crystal  symmetry  system  functional  theoretical energy band gap [eV]
K₂Li₄BiSb  No. 25  -  mTASK  3.20
Sc₂CF₂  No. 166  -  mBJ  2.09
Fr₂K₂OBr₂  No. 139  at the lattice parameters of Fr₂K₂OI₂  PBE0-1/3  3.46
anti-K2NiF4-type Ca₄Bi₂O  -  -  hybrid DFT (HSE06)  1.46
Pt₃Ni₂In  No. 123  at the lattice parameters of Pt₃Ni₂Au  DFT (PBEsol)  0.00
BaSrSe₂O₈  No. 148  -  hybrid DFT (HSE06)  6.15
Ta₃Ru  No. 63  -  hybrid DFT (HSE06)  0.00
SrCu2SiSSe3  P1  -  DD-r2SCANH  2.45